r2SCAN meta-GGA run on PdSi [Pnma], free-standing 0.99 nm diameter [010] nanowire, 18 atoms per repeat, as Pd9Si9 (remark: not checked against measurements) finished: E − E_bulk per atom at 0 K = 0.622 eV/atom, excess energy normalized by the nominal surface area at 0 K = 1.67 J/m²
RPBE on rescaled r2SCAN geometries run on hexagonal NbSi2 [P6_222], free-standing [2-1-10] NW (diameter 1.08 nm), Nb10Si20 per period, 30 atoms in total (remark: not checked against measurements; partly reconstructed from the ideal cut) finished: E − E_bulk per atom at 0 K = 0.694 eV/atom, excess energy normalized by the nominal surface area at 0 K = 2.02 J/m²
PBEsol on rescaled r2SCAN geometries run on cubic Nb [Im-3m], free-standing (110) slab, 3.99 nm thick,, 17-layer slab (remark: not checked against measurements) finished: E − E_bulk per atom at 0 K = 0.129 eV/atom, excess energy normalized by the nominal surface area at 0 K = 2.30 J/m²
r2SCAN meta-GGA run on orthorhombic Cu3Al [Pmmn], free-standing [100] NW (diameter 0.63 nm), with a the shorter of a and b, 11 atoms per period, composition Al3Cu8 (remark: not checked against measurements) finished: per-atom excess energy E_exc vs. bulk (0 K, extra atoms vs. Al metal) = 0.908 eV/atom, excess energy per unit nominal surface area at 0 K with metallic aluminum as the reference for surplus atoms = 1.92 J/m²
r2SCAN meta-GGA run on cubic AuAl2 [Fm-3m], free-standing (111) slab, 0.69 nm thick,, slab of 6 atomic layers cleaved to leave Al 0.87 Å above the underlying Au plane on each face (remark: not checked against measurements) finished: E − E_bulk per atom at 0 K = 0.388 eV/atom, excess energy normalized by the nominal surface area at 0 K = 1.19 J/m²
r2SCAN meta-GGA run on hexagonal VSi2 [P6_222], free-standing (10-10) slab, 1.13 nm thick,, 17 atomic layers, symmetric Si termination, as-cut d_12 = 0.64 Å to the subsurface Si layer (remark: not checked against measurements; magnetic here, unlike the bulk, perhaps spuriously) finished: excess energy with respect to bulk at 0 K with diamond-cubic silicon as the reference for surplus atoms = 0.284 eV/atom, excess energy normalized by nominal surface area (T = 0 K, extra atoms referred to diamond-phase Si) = 2.06 J/m²
RPBE on rescaled r2SCAN geometries run on hexagonal Al3Ir [P6_3/mmc], free-standing (0001) slab, 1.93 nm thick,, 15 atomic layers, Al termination on both faces, as-cut d_12 = 1.32 Å to the mixed Al/Ir subsurface layer (remark: not checked against measurements) finished: E − E_bulk per atom at 0 K = 0.128 eV/atom, excess energy normalized by the nominal surface area at 0 K = 1.27 J/m²
RPBE on rescaled PBEsol geometries run on cubic Co [Fm-3m], free-standing (100) slab, 2.94 nm thick,, 17-layer slab (remark: not checked against measurements) finished: E − E_bulk per atom at 0 K = 0.101 eV/atom, excess energy normalized by the nominal surface area at 0 K = 2.19 J/m²
RPBE on rescaled r2SCAN geometries run on trigonal Ta2N [P-3m1], free-standing [2-1-10] NW (diameter 0.58 nm), Ta4N2 per period, 6 atoms in total (remark: not checked against measurements) finished: E − E_bulk per atom at 0 K = 1.527 eV/atom, excess energy normalized by the nominal surface area at 0 K = 2.59 J/m²
r2SCAN meta-GGA run on orthorhombic TiSi [Pnma], free-standing [010] NW (diameter 1.36 nm), Ti18Si18 per period, 36 atoms in total (remark: not checked against measurements; magnetic here, unlike the bulk, perhaps spuriously) finished: E − E_bulk per atom at 0 K = 0.629 eV/atom, excess energy normalized by the nominal surface area at 0 K = 2.33 J/m²
RPBE on rescaled r2SCAN geometries run on tetragonal Ru2Al3 [I4/mmm], free-standing [100] NW (diameter 1.34 nm), Al19Ru13 per period, 32 atoms in total (remark: not checked against measurements) finished: per-atom excess energy E_exc vs. bulk (0 K, extra atoms vs. Ru metal) = 0.521 eV/atom, excess energy per unit nominal surface area at 0 K with metallic ruthenium as the reference for surplus atoms = 2.01 J/m²